r2SCAN+rVV10 gives iridium replacing boron (IrB) in h-BN a closest iridium–nitrogen distance, charge state -1 of 1.99 angstrom, a distance of the Ir atom from the lattice site, charge -1 of 1.35 angstrom, a closest iridium–nitrogen distance, charge state -3 of 2.07 angstrom and a distance of the Ir atom from the lattice site, charge -3 of 1.05 angstrom.

r2SCAN gives iridium replacing silicon (IrSi) in α-Si3N4 (6c site, 4-fold coordinated by nitrogen, average site–N distance 1.74 Å) a closest iridium–nitrogen distance, charge state -5 of 2.02 angstrom and a distance of the Ir atom from the lattice site, charge -5 of 0.89 angstrom.

HSE06 predicts that Ir on Al's site in InAl7N8 [Cm] (an ordered alloy, on the 4b site with 4 N neighbours at a mean 1.90 Å) has a closest iridium–nitrogen distance, charge state -1 of 2.11 angstrom, a distance of the Ir atom from the lattice site, charge -1 of 0.16 angstrom, a closest iridium–nitrogen distance, charge state -2 of 1.96 angstrom and a distance of the Ir atom from the lattice site, charge -2 of 0.62 angstrom.